Calculated properties

- PSnF7 (space group P-1, no. 2): optB86b-vdW (remark: doubtful: it includes the strain energy of another functional's geometry) formation energy per atom -2.58 eV atom⁻¹
- Ba2IrRhAs2F2 (space group P-4m2, no. 115): vdW-DF-cx (remark: doubtful: it includes the strain energy of another functional's geometry) formation energy per atom -1.97 eV atom⁻¹
- tungsten gallium carbide W2GaC (space group R3m, no. 160): PET-OMAD-S (machine-learned potential) formation energy per atom 0.03 eV atom⁻¹
- cesium potassium hafnium selenide Cs2K2HfSe4 (space group C222, no. 21): PET-OMat-S (machine-learned potential) formation energy per atom -1.26 eV atom⁻¹
- SO2 (space group I41/amd): SevenNet-0 (machine-learned potential) (remark: doubtful: it includes the strain energy of another functional's geometry) formation energy per atom 0.00 eV atom⁻¹
- cadmium tin sulfide Cd2SnS3 (space group Immm, no. 71): LDA (remark: doubtful: it includes the strain energy of another functional's geometry) formation energy per atom -0.55 eV atom⁻¹
- cadmium selenide CdSe (space group P63/mmc, no. 194), atoms initially in the NiAs-type arrangement: r2SCAN+D3(BJ) formation energy per atom -0.62 eV atom⁻¹ [lab value: CdSe (P63mc): formation enthalpy -144.8 kJ/mol]
- Ni-Au-In-Sn compound Ni2Au2In3Sn (space group Pmm2, no. 25): r²SCAN (remark: doubtful: it includes the strain energy of another functional's geometry) formation energy per atom -0.14 eV atom⁻¹